Compound; Space group; Theory; Result
Mn3Zn2Ge5 (manganese zinc germanide); Cmcm; r2SCAN; enthalpy of formation -0.01 eV per atom
ScGaTe2Se; P21/m; r2SCAN+rVV10; average volume per atom 28.9 Å3/atom